Calculated properties

[PET-MAD-S 1.6 (machine-learned potential)] Al1 B1 O4 Zn1 (I-4, No. 82), P = 8 GPa: volume = 10 Å³/atom
[HSE06] MoPdNi2Ge2 (P4mm), -1.5% uniaxial strain along [001]: volume = 13 Å³/atom
[r2SCAN] Hg6S3SeTe2 (C2/m): volume = 24 Å³/atom
[HSE06] Au1 Pt2 Zn1 (I-4m2, No. 119): volume = 15 Å³/atom
[HISS] Cu1 Nb1 Pd2 (P4/mmm, No. 123) (remark: doubtful: it relaxed to a cell whose proportions differ from the given one's by over 8%): volume = 15 Å³/atom
[r²SCAN+D3(BJ)-ATM] kesterite Ag₂ZnSiS₄, -0.8% strain applied along the [110] axis: volume = 20 Å³/atom
[PET-MAD-S 1.6 (machine-learned potential)] La2GeCN4F2 (C2/m): volume = 15 Å³/atom
[HSE06] CaIn4Bi2 (C2/m): volume = 28 Å³/atom
[r²SCAN+SOC] Cd4 Mg2 S5 Se1 (Pmm2, No. 25): volume = 20 Å³/atom
[PBEsol] Pd5 Ti3 (P4/mmm, No. 123), +3% (001) biaxial strain: volume = 16 Å³/atom
[r²SCAN+SOC] Ge2 Pd1 Ta1 (P4/nmm, No. 129): volume = 16 Å³/atom
[PBEsol] Nb6W (C2/m): volume = 17 Å³/atom